* Co2CrGa [Fm-3m], (110) surface: RPBE E_ad of C using RPBE 1.246 eV, RPBE E_ad(CH3) 0.51 eV, RPBE-calculated ΔE_ads(C) − ΔE_ads(CH3) 0.74 eV
* TiNiSi-type MnNiSi, (101) surface, slab: large: RPBE E_ad of C using RPBE 2.40 eV, E_ad of O using RPBE -0.22 eV, RPBE adsorption energy of C relative to that of O 2.625 eV
* MAB phase Mn2AlB2, (010) surface: RPBE E_ad of C using RPBE 1.42 eV
* Pt7Ge [Fm-3m, cubic], (111) surface: RPBE E_ad of C using RPBE 2.14 eV
* chalcopyrite CuGaTe2 [I-42d], (110) surface: RPBE E_ad of C using RPBE 4.56 eV
* RuSi2 [Cmce, orthorhombic]: RPBE (remark: +2.94 eV on another face) E_ad of C using RPBE 3.33 eV
* VFe14Ge [Pm-3m, cubic], (110) surface, slab: large: RPBE E_ad of C using RPBE 1.03 eV, E_ad of O using RPBE -1.20 eV, RPBE adsorption energy of C relative to that of O 2.22 eV
* Sr3Zn3Ga [C2/m], (20-1) surface: RPBE (remark: relaxed again to a volume 9% larger than its try's) E_ad of C using RPBE 2.95 eV
* Ga2Ti7O6 [C2/m, monoclinic], (20-1) surface: RPBE E_ad of C using RPBE 2.18 eV
* Nd3Au3Sb4 [I-43d, cubic], (110) surface: RPBE (remark: relaxed again to a volume 11% larger than its try's) E_ad of C using RPBE 3.32 eV
* Fe5Ge [P-3m1, trigonal], (01-12) surface, slab: large: RPBE E_ad of C using RPBE 1.09 eV, E_ad of O using RPBE -0.63 eV, RPBE adsorption energy of C relative to that of O 1.72 eV
* Sr2Pt7Al12 [P-6, hexagonal], (21-31) surface, slab: large: RPBE E_ad of C using RPBE 2.342 eV